First-principles data

When TaAg8 in I4/mmm is calculated with r2SCAN meta-GGA, the ΔH_f is 0.21 eV per atom.
When orthorhombic PbSe3TeZn3 in Imm2 is calculated with HSE06 hybrid DFT, the ΔH_f is -0.60 eV per atom.
When FePt4Pd4 in I4/mmm is calculated with PET-OMat-S (machine-learned potential), the ΔH_f is -0.12 eV per atom.
When rhombohedral Cd2Mg5S4Se3 in R3m is calculated with r2SCAN meta-GGA, the ΔH_f is -1.33 eV per atom.
When orthorhombic Pb2S3Sn in Immm is calculated with r2SCAN meta-GGA, the ΔH_f is -0.59 eV per atom.
We ran rMS-RPBEl on rhombohedral MgRu4Ti3 in R-3m (remark: doubtful: it includes the strain energy of another functional's geometry) and found that its ΔH_f is -0.58 eV per atom.
When tetragonal AgMgY2 in P4mm is calculated with rSCAN (remark: doubtful: it includes the strain energy of another functional's geometry), the ΔH_f is -0.12 eV per atom.
When cubic In6O12SSr4 in I-43m is calculated with SevenNet-l3i5 (machine-learned potential), the ΔH_f is -1.86 eV per atom.
We ran N12 on Ga4NbSe8 in C2/m (remark: doubtful: it includes the strain energy of another functional's geometry) and found that its ΔH_f is -0.47 eV per atom.
We ran PET-OMAD-S (machine-learned potential) on orthorhombic N4Ti3V in Cmmm and found that its ΔH_f is -1.76 eV per atom.
We ran PET-OMat-S (machine-learned potential) on tetragonal Au4CuGa2Mn in P4/mmm (remark: not the ground state) and found that its ΔH_f is -0.12 eV per atom.
We ran r2SCAN meta-GGA on tetragonal BrClLa2O8Sb4 in I4/mmm and found that its ΔH_f is -2.16 eV per atom.